Crystal  Case  Theory  Remark  Intensity-weighted centroid of the harmonic frequencies [cm-1]
α-cristobalite SiO2(101) with 4.9 NH2 per nm²  band of the antisymmetric N-H stretch of weakly hydrogen-bonded NH2 bonded to Si (2 modes per cell) at the reacting site after the step N-H* + HfCl4 → N-HfCl3* + HCl, 1.6 nm² cell  HSE06-D3(BJ)  such values missed their lab check in r2SCAN+rVV10; one of several forms of this termination; the product may have lower forms  3633